[DFT (PBEsol)] Ca2CuAl7 [P4mm]: B0 = 68 GPa
[PET-OMat-S (machine-learned potential)] spinel cadmium indate, +0.5% uniaxial strain along [001]: minimum optical phonon frequency ω_min at the Γ point (imaginary modes negative) = 80.95 cm^-1